Simulation summary

ordered Si2.5Ge0.5N4 (I-4, No. 82)
functional: r²SCAN
energy of formation: -1.0 eV/atom

α-Ti (P6_3/mmc, No. 194), point defect Sc_Ti, 1 in 36
functional: optB88-vdW
remark: doubtful: it includes the strain energy of another functional's geometry
substitution energy: 0.2 eV

PdNiGaAs (Pmn21), (010) surface, 5.6 Å film
functional: PBEsol
work function: 5.0 eV

Ga3PAsSb (P3m1), (11-20) surface, 4.1 Å film
functional: PBE
ionization energy: 5.0 eV

B20 RuGe(001) surface (P2_13, No. 198), 7.2 Å film
functional: LDA
mean distance to the nearest neighbour: 2.442 Å
distance between the film's outermost nuclei: 5.691 Å
shortest distance between two atoms: 2.434 Å

Cd5ZnSSe5 (Cm)
functional: PBE
lattice constant a: 22.36 Å
lattice constant b: 4.291 Å
lattice constant c: 7.448 Å
β of the conventional cell: 109.4 °

ordered Sn0.5Ge0.5Se (Pmc2_1, No. 26), sheet, 3 layers
functional: rev-vdW-DF2
hole mass (harmonic mean over directions): 0.254 m_e

TaNb3P4 (C2)
functional: PET-OMat-S (machine-learned potential)
volume: 16 Å³/atom

AlN(001) surface (Fm-3m, No. 225), 10.1 Å film
functional: PBE+D4
theoretical band gap: 3.6 eV
lab value: bulk AlN (P63mc): band gap = 6.02 eV

CdCl2 (R-3m), sheet, 5 layers
functional: PBEsol+D3
ionization energy: 8.0 eV

YSc2AlO6 (R3, No. 146)
functional: LDA
density: 4.528 g/cm³
mean distance to the nearest neighbour: 1.979 Å
lattice constant a: 5.246 Å
lattice constant c: 13.93 Å
mean distance from Al to its 6 nearest neighbours: 1.944 Å
mean distance from Sc to its 6 nearest neighbours: 2.099 Å

SnGe4C(11-20) surface (P3m1, No. 156), 5.8 Å film
functional: PBEsol
surface energy: 0.3 J/m2

MgAlSi4 (P2/m)
functional: r²SCAN
theoretical band gap: 0.0 eV

PbSe, (001) film, about 9 Å thick
functional: LDA
theoretical smallest direct gap: 0.728 eV

ordered Zr0.5Ti0.5Si(010) surface (Pmn2_1, No. 31), 13.5 Å film
functional: PBEsol
density of states within about 0.2 eV of the Fermi level: 0.538 states/eV per atom

HfTeH2 (P4/mmm, No. 123)
functional: revTPSS
theoretical band gap: 0.0 eV